Simulation summary

| Crystal | Case | Theory | Remark | Stable charge state with the Fermi level at the VBM of monoclinic HfO2 [e] | Stable q for E_F = CBM of monoclinic HfO2 [e] |
|---|---|---|---|---|---|
| V_O–NH complex near the m-HfO2(001)/a-SiO2 interface | in the amorphous SiO2, 6.2 Å away from interface 1 | HISS | one site in one model; shallow levels aren't counted | 1 | 0.00 |